Within r2SCAN+D3(BJ), SbN₉ (R3̄) is found to have a reciprocal of the direction-averaged inverse hole effective mass of 1.322 m_e.
BeCN₂ (I4̄2d) ((001) biaxial strain, ε = +1.5%) was studied in PBEsol, where its reciprocal of the direction-averaged inverse hole effective mass equals 1.746 m_e, its E_strain equals 1.250 meV/atom and its mean in-plane normal stress in the tension-positive convention equals 1.632 GPa.
Within r2SCAN+rVV10, carbon disulfide (CS₂) (P4₂/mnm) (remark: doubtful) is found to have a reciprocal of the direction-averaged inverse hole effective mass of 1.189 m_e.
Within r2SCAN, Ba2HfZrF12 (C222) (+1% biaxial strain in the (100) plane) (remark: doubtful) is found to have a reciprocal of the direction-averaged inverse hole effective mass of 1.872 m_e.
Within r2SCAN+D3(BJ), C6H4ClNO2 (P-1) (at 1.5 GPa) (remark: doubtful: two programs disagree under rVV10) is found to have a reciprocal of the direction-averaged inverse hole effective mass of 3.635 m_e.
C₃H₃BrN₂S₃ (P2₁/m) was studied in r2SCAN+D3(BJ)+SOC, where its reciprocal of the direction-averaged inverse hole effective mass equals 2.570 m_e.
Within mBEEF, SnGeO₄ (Cmmm) ((100) biaxial strain, ε = -1.2%) is found to have a reciprocal of the direction-averaged inverse hole effective mass of 1.382 m_e, an E_strain of 7.279 meV/atom and a mean in-plane normal stress in the tension-positive convention of -6.673 GPa.
In₃GaAl₂Sb₅P (Cm) was studied in LAK, where its reciprocal of the direction-averaged inverse hole effective mass equals 0.105 m_e and its 50th-percentile optical transition energy equals 3.422 eV.
ZrGeO4 (Cmmm) was studied in r2SCAN, where its reciprocal of the direction-averaged inverse hole effective mass equals 1.709 m_e, its arithmetic mean of the Voigt and Reuss shear moduli equals 113.0 GPa, its VRH-averaged elastic modulus E equals 290.9 GPa, its Poisson's ratio (Hill) equals 0.287 and its polycrystalline longitudinal elastic wave velocity v_l equals 8.179 km/s.
MgGa2SSe3 (P1) was studied in PBEsol, where its reciprocal of the direction-averaged inverse hole effective mass equals 0.489 m_e.
LiNaPb₂Cl₆ (R3) was studied in LDA, where its reciprocal of the direction-averaged inverse hole effective mass equals 3.895 m_e.
Hf₃ZrO₈ (P4̄m2) was studied in PBEsol (remark: doubtful), where its reciprocal of the direction-averaged inverse hole effective mass equals 1.256 m_e.
In₂Al₄As₃P₃ (P3m1) ((0001) biaxial strain, ε = -1.5%) was studied in r2SCAN, where its reciprocal of the direction-averaged inverse hole effective mass equals 0.297 m_e, its E_strain equals 5.622 meV/atom and its mean in-plane normal stress in the tension-positive convention equals -2.606 GPa.
24R-silicon carbide was studied in GFN1-xTB (tight binding), where its reciprocal of the direction-averaged inverse hole effective mass equals 0.881 m_e. In experiments on SiC (phase not stated), the hole mass is 1 m_e (mean value).
Within TASK, hexagonal mercuric oxide (+2% uniaxial strain parallel to [112̄0]) (remark: doubtful) is found to have a reciprocal of the direction-averaged inverse hole effective mass of 2.018 m_e.
Within r2SCAN, Na₂Zn₂SbAs (P4̄m2) (remark: doubtful: the gap is so narrow that the bands may be inverted) is found to have a reciprocal of the direction-averaged inverse hole effective mass of 0.068 m_e.
BaLi₄Sb₂ (R3̄m) was studied in SCAN+rVV10, where its reciprocal of the direction-averaged inverse hole effective mass equals 0.353 m_e.
Within rVV10, C₂₀F₁₄N₄ (P1̄) (pressurized to 3 GPa) (remark: doubtful) is found to have a reciprocal of the direction-averaged inverse hole effective mass of 5.083 m_e.
Hf2Sn3S6Se4 (P3m1) (at 3 GPa) was studied in LDA, where its reciprocal of the direction-averaged inverse hole effective mass equals 0.293 m_e.
Within r2SCAN, AgLi2LaBi2 (P-3m1) is found to have a reciprocal of the direction-averaged inverse hole effective mass of 0.275 m_e, an arithmetic mean of the Voigt and Reuss shear moduli of 14.46 GPa, a VRH-averaged elastic modulus E of 39.22 GPa, a c11 of 86.45 GPa and a c12 of 24.35 GPa.
Ag₂CdSiS₃Te (Pc) was studied in PBEsol (remark: doubtful), where its reciprocal of the direction-averaged inverse hole effective mass equals 0.925 m_e.
Within PBEsol, Ba₂AuN (R3̄m) (remark: doubtful) is found to have a reciprocal of the direction-averaged inverse hole effective mass of 0.437 m_e.
Within WC, Nb₂MoO₈ (Cmm2) ((001) biaxial strain, ε = +3%) is found to have a reciprocal of the direction-averaged inverse hole effective mass of 2.452 m_e, an E_strain of 36.50 meV/atom and a mean in-plane normal stress in the tension-positive convention of 13.41 GPa.
Zn3Bi2S2Cl8 (C2/m) was studied in rev-vdW-DF2+U, where its reciprocal of the direction-averaged inverse hole effective mass equals 1.549 m_e.
CdMgSeTe (Pmn2₁) (using the HgMgSeTe cell parameters) was studied in LDA, where its reciprocal of the direction-averaged inverse hole effective mass equals 0.491 m_e.
C₈H₁₂S₄ (P1̄) (pressurized to 3 GPa) was studied in HSE06+D3 (remark: doubtful), where its reciprocal of the direction-averaged inverse hole effective mass equals 2.075 m_e.
Ge₄SSe₃ (Pm) (under uniaxial strain of +2% in the [010] direction, other dimensions fixed) was studied in LDA (remark: doubtful: it relaxed to a cell whose proportions differ from the given one's by over 8%), where its reciprocal of the direction-averaged inverse hole effective mass equals 0.393 m_e, its E_strain equals 2.734 meV/atom and its axial stress under uniaxial loading (tensile positive) equals 1.978 GPa.
Within r2SCAN, γ-TeO2 (P212121) (+2.25% shear strain between [010] and [100]) is found to have a reciprocal of the direction-averaged inverse hole effective mass of 3.596 m_e, an E_strain of 0.713 meV/atom and a τ_shear of 0.640 GPa.
Hg₃MgS₄ (Amm2) was studied in r2SCAN, where its reciprocal of the direction-averaged inverse hole effective mass equals 0.194 m_e, its arithmetic mean of the Voigt and Reuss shear moduli equals 15.78 GPa, its VRH-averaged elastic modulus E equals 43.44 GPa, its Poisson's ratio (Hill) equals 0.377 and its polycrystalline longitudinal elastic wave velocity v_l equals 3.584 km/s.
Within r2SCAN, MgZn3S3Te (P3m1) (+4.5% shear strain between [0001] and [1-100]) is found to have a reciprocal of the direction-averaged inverse hole effective mass of 0.329 m_e, an E_strain of 2.934 meV/atom and a τ_shear of 0.861 GPa.
Within r2SCAN, FrLi3S2 (P-3m1) is found to have a reciprocal of the direction-averaged inverse hole effective mass of 2.766 m_e.
NaLiTa₂S₄ (P3̄m1) was studied in r2SCAN, where its reciprocal of the direction-averaged inverse hole effective mass equals 0.574 m_e, its arithmetic mean of the Voigt and Reuss shear moduli equals 61.37 GPa, its VRH-averaged elastic modulus E equals 149.9 GPa, its c11 equals 204.4 GPa and its c12 equals 54.63 GPa.